Simulation summary

At the r²SCAN level, NaMn2As2 in P4mm shows a ρ of 3.99 g cm⁻³, a formation energy with respect to competing phases of 129 meV/atom, an atomization energy per atom of 3.11 eV atom⁻¹ and a density of states at the Fermi energy of 0.60 per eV per atom.

At the r²SCAN level, matlockite-type YOCl shows a ρ of 4.59 g cm⁻³, a formation energy with respect to competing phases of 17 meV/atom and an atomization energy per atom of 6.18 eV atom⁻¹.

At the r2SCAN+U level, CaYMn2O6 in Pmn21 shows a ρ of 5.15 g cm⁻³ and a density of states at the Fermi energy of 0.145 per eV per atom.

At the r²SCAN level, Rb2SeCl2F4 in I4/mmm shows a ρ of 2.89 g cm⁻³, a formation energy with respect to competing phases of 43 meV/atom and an atomization energy per atom of 3.15 eV atom⁻¹.

At the r²SCAN level, VFeB3 in Cmcm shows a ρ of 5.90 g cm⁻³, a formation energy with respect to competing phases of -4 meV/atom, an atomization energy per atom of 6.16 eV atom⁻¹ and a density of states at the Fermi energy of 0.36 per eV per atom.

According to r²SCAN, Pr2CoAlO6 in C2/m (no spin) has a ρ of 7.16 g cm⁻³.

At the r2SCAN+rVV10 level, Cs2NaSb in F-43m shows a ρ of 4.28 g cm⁻³ and an atomization energy per atom of 1.90 eV atom⁻¹.

According to GGA-PBE, LiTi in Pm-3m (no spin) has a ρ of 2.85 g cm⁻³, an atomization energy per atom of 2.94 eV atom⁻¹ and a density of states at the Fermi energy of 1.49 per eV per atom.

At the r2SCAN+rVV10 level, LaBi2O4Cl in P4/mmm (no spin) shows a ρ of 7.76 g cm⁻³ and an atomization energy per atom of 5.00 eV atom⁻¹.

According to r²SCAN, Zr2O in P312 has a ρ of 6.85 g cm⁻³, a formation energy with respect to competing phases of 28 meV/atom, an atomization energy per atom of 6.70 eV atom⁻¹ and a density of states at the Fermi energy of 0.39 per eV per atom.

According to r²SCAN, Li2PtSb in F-43m has a ρ of 8.75 g cm⁻³, a formation energy with respect to competing phases of -74 meV/atom, an atomization energy per atom of 3.58 eV atom⁻¹ and a density of states at the Fermi energy of 0.30 per eV per atom.

At the r2SCAN+U level, Mn3Fe2O2F8 in P42/mnm shows a ρ of 4.20 g cm⁻³ and a formation energy with respect to competing phases of 30 meV/atom.

At the r2SCAN+U level, Sr2FeAlO6 in Fm-3m shows a ρ of 5.44 g cm⁻³, a formation energy with respect to competing phases of 58 meV/atom and a density of states at the Fermi energy of 0.06 per eV per atom.

At the r²SCAN level, EuIr2GeAs in P4/nmm shows a ρ of 12.29 g cm⁻³, an atomization energy per atom of 5.36 eV atom⁻¹ and a density of states at the Fermi energy of 0.46 per eV per atom.

According to r²SCAN, Rb2Co2O5 in Cccm has a ρ of 3.40 g cm⁻³, a formation energy with respect to competing phases of 104 meV/atom and an atomization energy per atom of 4.11 eV atom⁻¹.

At the r²SCAN level, Ba3In2As4 in C2/c shows a ρ of 5.32 g cm⁻³, a formation energy with respect to competing phases of -28 meV/atom and an atomization energy per atom of 3.57 eV atom⁻¹.

In experiments on CuFeSe2 (I-42d), the density is 5.45 g/cm³ (eskebornite, X-ray density). At the r2SCAN+rVV10 level, CuFeSe2 in I-42d shows a ρ of 5.53 g cm⁻³, a formation energy with respect to competing phases of 28 meV/atom and an atomization energy per atom of 3.95 eV atom⁻¹.

According to r2SCAN+rVV10, TiSn2O4 in P42/mbc has a ρ of 5.47 g cm⁻³, a formation energy with respect to competing phases of 28 meV/atom and an atomization energy per atom of 5.58 eV atom⁻¹.

At the r²SCAN level, Mg2RhH6 in Fm-3m shows a ρ of 3.67 g cm⁻³, a formation energy with respect to competing phases of 72 meV/atom, an atomization energy per atom of 2.81 eV atom⁻¹ and a density of states at the Fermi energy of 0.22 per eV per atom.

At the r²SCAN level, KNa2VO4 in Pmn21 shows a ρ of 2.68 g cm⁻³, a formation energy with respect to competing phases of 6 meV/atom and an atomization energy per atom of 4.74 eV atom⁻¹.

At the vdW-DF-cx level, Sn2SeS in P21/m shows a ρ of 5.78 g cm⁻³ and a formation energy with respect to competing phases of 6 meV/atom.

At the GGA-PBE level, LaIrBN in P4/nmm shows a ρ of 10.30 g cm⁻³, a formation energy with respect to competing phases of -54 meV/atom, an atomization energy per atom of 6.87 eV atom⁻¹ and a density of states at the Fermi energy of 0.25 per eV per atom.

At the r²SCAN level, Ba4PbBi2O10 in I4/mmm shows a ρ of 7.62 g cm⁻³, a formation energy with respect to competing phases of 14 meV/atom, an atomization energy per atom of 4.66 eV atom⁻¹ and a density of states at the Fermi energy of 0.07 per eV per atom.

According to r²SCAN, VMn6Ir6 in Cmmm has a ρ of 14.02 g cm⁻³, a formation energy with respect to competing phases of 65 meV/atom, an atomization energy per atom of 5.55 eV atom⁻¹ and a density of states at the Fermi energy of 0.44 per eV per atom.